Simulation summary

indium gallium oxide (amorphous, 1 In per 2 Ga), O atom (bonded to 3 Ga; to 1 In and 3 Ga without the defect; 2.50 Å from the defect) at an O vacancy holding one H (charge -1; as H on metal; the missing O was bonded to 3 Ga; nearest metals Ga at 1.9 Å, Ga at 2.1 Å, Ga at 2.4 Å, Ga at 2.7 Å and Ga at 3.4 Å) / r2SCAN (remark: not checked against measurements; a learned potential made the glass; it may ionize in a larger cell; metals trap two of the electrons, and in HSE06 such forms are almost never as stable as charge +1; without the cell's charged background, about 0.2 eV higher per unit of positive charge; with the core hole its sign may differ) / initial-state contribution to the O 1s binding energy shift from the average over O atoms in the defect-free film -0.08 eV / O 1s binding energy shift without final-state effects, relative to the same atom in the absence of the defect 0.27 eV
indium zinc oxide (amorphous, 5 In per 1 Zn), O atom (bonded to 4 In; 2.85 Å from the defect) at interstitial H (charge +1; as a hydroxyl; nearest metals In at 2.6 Å, In at 2.6 Å, In at 2.6 Å, In at 2.8 Å and Zn at 2.8 Å) / r2SCAN (remark: not checked against measurements; a learned potential made the glass; includes a lasting rearrangement of the glass; without the cell's charged background, about 0.2 eV higher per unit of positive charge; with the core hole its sign may differ) / initial-state contribution to the O 1s binding energy shift from the average over O atoms in the defect-free film 0.09 eV / O 1s binding energy shift without final-state effects, relative to the same atom in the absence of the defect -0.21 eV
amorphous phase of In-Ga-Zn-O with 1:4:1 cation stoichiometry, O atom (bonded to 2 Ga and 1 Zn; 3.68 Å from the defect) at an O vacancy (charge +2; the missing O was bonded to 2 Ga and 1 Zn; nearest metals Zn at 2.0 Å, Ga at 2.3 Å, Ga at 2.6 Å, In at 3.0 Å and Ga at 3.7 Å) / r2SCAN (remark: not checked against measurements; a learned potential made the glass; includes a lasting rearrangement of the glass; without the cell's charged background, about 0.2 eV higher per unit of positive charge; with the core hole its sign may differ) / initial-state contribution to the O 1s binding energy shift from the average over O atoms in the defect-free film 0.03 eV / O 1s binding energy shift without final-state effects, relative to the same atom in the absence of the defect 0.00 eV
gallium zinc oxide (amorphous, 2 Ga per 1 Zn), O atom (bonded to 2 Ga and 1 Zn; 3.84 Å from the defect) at an O vacancy holding two H (charge +2; as one H on metal and a hydroxyl; the missing O was bonded to 2 Ga and 2 Zn; nearest metals Ga at 1.9 Å, Zn at 1.9 Å, Ga at 2.4 Å, Zn at 2.5 Å and Zn at 3.3 Å) / r2SCAN (remark: not checked against measurements; a learned potential made the glass; without the cell's charged background, about 0.2 eV higher per unit of positive charge; with the core hole its sign may differ) / initial-state contribution to the O 1s binding energy shift from the average over O atoms in the defect-free film 0.16 eV / O 1s binding energy shift without final-state effects, relative to the same atom in the absence of the defect 0.31 eV
amorphous phase of In-Ga-Zn-O with 3:1:2 cation stoichiometry, O atom (bonded to 3 In and 1 Zn; 3.37 Å from the defect) at an O vacancy holding one H (charge -1; as H on metal; the missing O was bonded to 1 In and 2 Zn; nearest metals Zn at 1.8 Å, In at 1.9 Å, Zn at 1.9 Å, In at 3.1 Å and Ga at 3.5 Å) / r2SCAN (remark: not checked against measurements; a learned potential made the glass; it may ionize in a larger cell; metals trap two of the electrons, and in HSE06 such forms are almost never as stable as charge +1; without the cell's charged background, about 0.2 eV higher per unit of positive charge; with the core hole its sign may differ) / initial-state contribution to the O 1s binding energy shift from the average over O atoms in the defect-free film -0.30 eV / O 1s binding energy shift without final-state effects, relative to the same atom in the absence of the defect -0.14 eV
amorphous phase of In-Ga-Zn-O with 3:2:1 cation stoichiometry, O atom (bonded to 3 In and 1 Zn; 3.43 Å from the defect) at interstitial H (charge -1; as a hydroxyl; nearest metals Ga at 2.3 Å, In at 2.5 Å, Ga at 2.5 Å, In at 2.6 Å and In at 2.9 Å) / r2SCAN (remark: not checked against measurements; a learned potential made the glass; metals trap two of the electrons, and in HSE06 such forms are almost never as stable as charge +1; includes a lasting rearrangement of the glass; without the cell's charged background, about 0.2 eV higher per unit of positive charge; with the core hole its sign may differ) / initial-state contribution to the O 1s binding energy shift from the average over O atoms in the defect-free film -0.67 eV / O 1s binding energy shift without final-state effects, relative to the same atom in the absence of the defect 0.07 eV
amorphous In-Zn oxide (In:Zn = 1:2), O atom (neighbours Zn at 1.92 Å (which has 4 O), Zn at 2.13 Å (5 O), In at 2.19 Å (6 O), In at 2.24 Å (5 O)), defect-free, quenched sample 4 / r2SCAN (remark: not checked against measurements; a learned potential made the glass) / initial-state contribution to the O 1s binding energy shift from the average over O atoms in the defect-free film 0.08 eV
amorphous phase of In-Ga-Zn-O with 1:3:2 cation stoichiometry, O atom (bonded to 2 Ga and 1 Zn; 3.62 Å from the defect) at an O vacancy holding one H (charge -1; as H on metal; the missing O was bonded to 2 Ga and 2 Zn; nearest metals Ga at 1.8 Å, Zn at 2.2 Å, Ga at 2.4 Å, Zn at 3.3 Å and Ga at 3.6 Å) / r2SCAN (remark: not checked against measurements; a learned potential made the glass; metals trap two of the electrons, and in HSE06 such forms are almost never as stable as charge +1; without the cell's charged background, about 0.2 eV higher per unit of positive charge; with the core hole its sign may differ) / initial-state contribution to the O 1s binding energy shift from the average over O atoms in the defect-free film 0.28 eV / O 1s binding energy shift without final-state effects, relative to the same atom in the absence of the defect 0.15 eV
indium zinc oxide (amorphous, 1 In per 1 Zn), O atom (bonded to 3 In and 1 Zn; 2.87 Å from the defect) at an O vacancy holding one H (charge +1; as H on metal; the missing O was bonded to 3 In and 1 Zn; nearest metals Zn at 1.8 Å, In at 2.2 Å, In at 2.3 Å, In at 2.8 Å and In at 2.9 Å) / r2SCAN (remark: not checked against measurements; a learned potential made the glass; without the cell's charged background, about 0.2 eV higher per unit of positive charge; with the core hole its sign may differ) / initial-state contribution to the O 1s binding energy shift from the average over O atoms in the defect-free film 0.26 eV / O 1s binding energy shift without final-state effects, relative to the same atom in the absence of the defect 0.01 eV
amorphous In-Ga-Zn oxide (In:Ga:Zn = 2:3:1), O atom (bonded to 1 In and 2 Ga; 3.50 Å from the defect) at an O vacancy with one H 2.9 Å away (charge -1; as H on metal; the missing O was bonded to 2 In and 2 Ga; the metals nearest to the vacant site are Zn at 0.9 Å, In at 2.2 Å, In at 2.4 Å, Ga at 2.6 Å and Zn at 3.4 Å) / r2SCAN (remark: not checked against measurements; a learned potential made the glass; metals trap two of the electrons, and in HSE06 such forms are almost never as stable as charge +1; without the cell's charged background, about 0.2 eV higher per unit of positive charge; with the core hole its sign may differ) / initial-state contribution to the O 1s binding energy shift from the average over O atoms in the defect-free film 0.27 eV / O 1s binding energy shift without final-state effects, relative to the same atom in the absence of the defect 0.26 eV
indium gallium oxide (amorphous, 2 In per 1 Ga), O atom (bonded to 3 In and 1 Ga; 3.03 Å from the defect) at an O vacancy holding one H (charge +1; as H on metal; the missing O was bonded to 4 In; nearest metals In at 2.2 Å, In at 2.2 Å, In at 2.4 Å, In at 2.6 Å and In at 3.6 Å) / r2SCAN (remark: not checked against measurements; a learned potential made the glass; without the cell's charged background, about 0.2 eV higher per unit of positive charge; with the core hole its sign may differ) / initial-state contribution to the O 1s binding energy shift from the average over O atoms in the defect-free film 0.15 eV / O 1s binding energy shift without final-state effects, relative to the same atom in the absence of the defect 0.18 eV
amorphous In-Ga-Zn oxide (In:Ga:Zn = 2:1:3), O atom (bonded to 3 In and 1 Zn; 2.49 Å from the defect) at interstitial H (charge +1; as a hydroxyl; nearest metals Zn at 2.4 Å, In at 2.5 Å, Zn at 2.7 Å, In at 2.7 Å and Ga at 3.0 Å) / r2SCAN (remark: not checked against measurements; a learned potential made the glass; includes a lasting rearrangement of the glass; without the cell's charged background, about 0.2 eV higher per unit of positive charge; with the core hole its sign may differ) / initial-state contribution to the O 1s binding energy shift from the average over O atoms in the defect-free film 0.27 eV / O 1s binding energy shift without final-state effects, relative to the same atom in the absence of the defect 0.07 eV
amorphous phase of In-Ga-Zn-O with 1:1:2 cation stoichiometry, O atom (bonded to 1 In, 1 Ga and 2 Zn; 3.99 Å from the defect) at interstitial H (charge -1; as H on metal; nearest metals Zn at 1.6 Å, Ga at 1.8 Å, Zn at 2.9 Å, Ga at 3.0 Å and Ga at 3.3 Å) / r2SCAN (remark: not checked against measurements; a learned potential made the glass; usually not the lowest form at this charge; includes a lasting rearrangement of the glass; without the cell's charged background, about 0.2 eV higher per unit of positive charge; with the core hole its sign may differ) / initial-state contribution to the O 1s binding energy shift from the average over O atoms in the defect-free film 0.35 eV / O 1s binding energy shift without final-state effects, relative to the same atom in the absence of the defect -0.46 eV
amorphous In-Ga-Zn oxide (In:Ga:Zn = 10:1:1), O atom (bonded to 3 In and 1 Zn; 3.16 Å from the defect) at an O vacancy (charge +2; the missing O was bonded to 2 In and 1 Zn; nearest metals In at 2.4 Å, Zn at 2.5 Å, In at 2.6 Å, In at 3.3 Å and In at 3.6 Å) / r2SCAN (remark: not checked against measurements; a learned potential made the glass; the structure isn't a minimum in HSE06; includes a lasting rearrangement of the glass; without the cell's charged background, about 0.2 eV higher per unit of positive charge; with the core hole its sign may differ) / initial-state contribution to the O 1s binding energy shift from the average over O atoms in the defect-free film 0.47 eV / O 1s binding energy shift without final-state effects, relative to the same atom in the absence of the defect 0.42 eV
indium gallium oxide (amorphous, 1 In per 5 Ga), O atom (bonded to 1 In and 2 Ga; 3.23 Å from the defect) at an O vacancy (charge 0; the missing O was bonded to 2 In and 2 Ga; nearest metals Ga at 1.0 Å, Ga at 2.2 Å, In at 2.2 Å, In at 2.8 Å and Ga at 3.2 Å) / r2SCAN (remark: not checked against measurements; a learned potential made the glass; with the core hole its sign may differ) / initial-state contribution to the O 1s binding energy shift from the average over O atoms in the defect-free film -0.38 eV / O 1s binding energy shift without final-state effects, relative to the same atom in the absence of the defect -0.28 eV
indium gallium oxide (amorphous, 3 In per 1 Ga), O atom (bonded to 4 In; 3.20 Å from the defect) at an O vacancy holding two H (charge +2; as one H on metal and a hydroxyl; the missing O was bonded to 4 In; nearest metals In at 2.2 Å, In at 2.2 Å, In at 2.2 Å, In at 2.7 Å and In at 3.8 Å) / r2SCAN (remark: not checked against measurements; a learned potential made the glass; without the cell's charged background, about 0.2 eV higher per unit of positive charge; with the core hole its sign may differ) / initial-state contribution to the O 1s binding energy shift from the average over O atoms in the defect-free film 0.04 eV / O 1s binding energy shift without final-state effects, relative to the same atom in the absence of the defect 0.30 eV
amorphous phase of In-Ga-Zn-O with 4:2:3 cation stoichiometry, O atom (bonded to 2 Ga and 1 Zn; 3.34 Å from the defect) at an O vacancy (charge 0; the missing O was bonded to 1 In, 1 Ga and 1 Zn; nearest metals Ga at 1.7 Å, Zn at 1.9 Å, In at 2.4 Å, Zn at 3.0 Å and Zn at 3.5 Å) / r2SCAN (remark: not checked against measurements; a learned potential made the glass; with the core hole its sign may differ) / initial-state contribution to the O 1s binding energy shift from the average over O atoms in the defect-free film 0.14 eV / O 1s binding energy shift without final-state effects, relative to the same atom in the absence of the defect 0.09 eV
amorphous phase of In-Ga-Zn-O with 4:1:1 cation stoichiometry, O atom (bonded to 4 In; 3.35 Å from the defect) at an O vacancy (charge 0; the missing O was bonded to 4 In; nearest metals In at 1.8 Å, In at 2.0 Å, In at 2.4 Å, In at 2.7 Å and In at 3.6 Å) / r2SCAN (remark: not checked against measurements; a learned potential made the glass; it may ionize in a larger cell; with the core hole its sign may differ) / initial-state contribution to the O 1s binding energy shift from the average over O atoms in the defect-free film -0.22 eV / O 1s binding energy shift without final-state effects, relative to the same atom in the absence of the defect -0.01 eV
gallium zinc oxide (amorphous, 1 Ga per 1 Zn), O atom (bonded to 2 Ga and 1 Zn; 4.00 Å from the defect) at interstitial H (charge -1; as a hydroxyl; nearest metals Zn at 2.4 Å, Ga at 2.4 Å, Zn at 2.4 Å, Zn at 2.6 Å and Ga at 3.2 Å) / r2SCAN (remark: not checked against measurements; a learned potential made the glass; metals trap two of the electrons; includes a lasting rearrangement of the glass; without the cell's charged background, about 0.2 eV higher per unit of positive charge; with the core hole its sign may differ) / initial-state contribution to the O 1s binding energy shift from the average over O atoms in the defect-free film -0.54 eV / O 1s binding energy shift without final-state effects, relative to the same atom in the absence of the defect -0.65 eV
gallium zinc oxide (amorphous, 5 Ga per 1 Zn), O atom (bonded to 3 Ga; 2.68 Å from the defect) at interstitial H (charge -1; as H on metal; nearest metals Zn at 1.6 Å, Ga at 1.8 Å, Ga at 2.7 Å, Ga at 2.8 Å and Ga at 2.8 Å) / r2SCAN (remark: not checked against measurements; a learned potential made the glass; usually not the lowest form at this charge; without the cell's charged background, about 0.2 eV higher per unit of positive charge; with the core hole its sign may differ) / initial-state contribution to the O 1s binding energy shift from the average over O atoms in the defect-free film -0.08 eV / O 1s binding energy shift without final-state effects, relative to the same atom in the absence of the defect -0.35 eV
indium zinc oxide (amorphous, 1 In per 5 Zn), O atom (bonded to 4 Zn; 3.70 Å from the defect) at an O vacancy with one H 2.3 Å away (charge -1; as H on metal; the missing O was bonded to 1 In and 4 Zn; the metals nearest to the vacant site are Zn at 1.5 Å, Zn at 1.7 Å, Zn at 2.0 Å, Zn at 2.4 Å and In at 2.4 Å) / r2SCAN (remark: not checked against measurements; a learned potential made the glass; it may ionize in a larger cell; metals trap two of the electrons, and in HSE06 such forms are almost never as stable as charge +1; without the cell's charged background, about 0.2 eV higher per unit of positive charge; with the core hole its sign may differ) / initial-state contribution to the O 1s binding energy shift from the average over O atoms in the defect-free film -0.10 eV / O 1s binding energy shift without final-state effects, relative to the same atom in the absence of the defect -0.09 eV
amorphous In-Ga-Zn oxide (In:Ga:Zn = 2:1:1), O atom (bonded to 3 In and 1 Ga; 2.63 Å from the defect) at an O vacancy (charge +2; the missing O was bonded to 3 In and 1 Ga; nearest metals In at 2.2 Å, In at 2.3 Å, Ga at 2.4 Å, In at 2.5 Å and In at 3.3 Å) / r2SCAN (remark: not checked against measurements; a learned potential made the glass; without the cell's charged background, about 0.2 eV higher per unit of positive charge; with the core hole its sign may differ) / initial-state contribution to the O 1s binding energy shift from the average over O atoms in the defect-free film 1.29 eV / O 1s binding energy shift without final-state effects, relative to the same atom in the absence of the defect 0.69 eV
amorphous In-Ga-Zn oxide (In:Ga:Zn = 1:2:1), O atom (bonded to 2 In and 1 Ga; 3.83 Å from the defect) at interstitial H (charge -1; as a hydroxyl; nearest metals Ga at 2.3 Å, Ga at 2.3 Å, Zn at 2.8 Å, Zn at 3.0 Å and In at 3.0 Å) / r2SCAN (remark: not checked against measurements; a learned potential made the glass; metals trap two of the electrons, and in HSE06 such forms are almost never as stable as charge +1; includes a lasting rearrangement of the glass; without the cell's charged background, about 0.2 eV higher per unit of positive charge; with the core hole its sign may differ) / initial-state contribution to the O 1s binding energy shift from the average over O atoms in the defect-free film 0.27 eV / O 1s binding energy shift without final-state effects, relative to the same atom in the absence of the defect 0.07 eV
InGaZnO4 in a low-density amorphous state at 5.24 g/cm³, O atom (bonded to 1 In, 1 Ga and 1 Zn; 2.97 Å from the defect) at an O vacancy holding two H (charge 0; as two H on metals; the missing O was bonded to 1 In, 1 Ga and 1 Zn; nearest metals Ga at 1.7 Å, Zn at 2.0 Å, In at 2.6 Å, Zn at 3.0 Å and In at 3.6 Å) / r2SCAN (remark: not checked against measurements; a learned potential made the glass; includes a lasting rearrangement of the glass; with the core hole its sign may differ) / initial-state contribution to the O 1s binding energy shift from the average over O atoms in the defect-free film -0.07 eV / O 1s binding energy shift without final-state effects, relative to the same atom in the absence of the defect 0.09 eV
indium gallium oxide (amorphous, 1 In per 1 Ga), O atom (bonded to 1 In and 2 Ga; 3.81 Å from the defect) at an O vacancy (charge +2; the missing O was bonded to 3 In and 1 Ga; nearest metals In at 2.0 Å, In at 2.1 Å, Ga at 2.3 Å, In at 2.5 Å and Ga at 3.3 Å) / r2SCAN (remark: not checked against measurements; a learned potential made the glass; without the cell's charged background, about 0.2 eV higher per unit of positive charge; with the core hole its sign may differ) / initial-state contribution to the O 1s binding energy shift from the average over O atoms in the defect-free film 0.53 eV / O 1s binding energy shift without final-state effects, relative to the same atom in the absence of the defect 0.44 eV
amorphous phase of In-Ga-Zn-O with 1:1:4 cation stoichiometry, O atom (bonded to 1 Ga and 2 Zn; to 1 Ga and 3 Zn without the defect; 1.60 Å from the defect) at an O vacancy (charge +2; the missing O was bonded to 2 In and 2 Zn; nearest metals Zn at 2.2 Å, Zn at 2.2 Å, Ga at 2.7 Å, In at 2.8 Å and In at 2.9 Å) / r2SCAN (remark: not checked against measurements; a learned potential made the glass; without the cell's charged background, about 0.2 eV higher per unit of positive charge; with the core hole its sign may differ) / initial-state contribution to the O 1s binding energy shift from the average over O atoms in the defect-free film 0.45 eV / O 1s binding energy shift without final-state effects, relative to the same atom in the absence of the defect 0.52 eV
amorphous Ga2O3, O atom (bonded to 3 Ga; to 2 Ga without the defect; 3.76 Å from the defect) at an O vacancy (charge +2; the missing O was bonded to 3 Ga; nearest metals Ga at 1.9 Å, Ga at 2.4 Å, Ga at 2.7 Å, Ga at 3.0 Å and Ga at 3.2 Å) / r2SCAN (remark: not checked against measurements; a learned potential made the glass; without the cell's charged background, about 0.2 eV higher per unit of positive charge; with the core hole its sign may differ) / initial-state contribution to the O 1s binding energy shift from the average over O atoms in the defect-free film 0.68 eV / O 1s binding energy shift without final-state effects, relative to the same atom in the absence of the defect 0.42 eV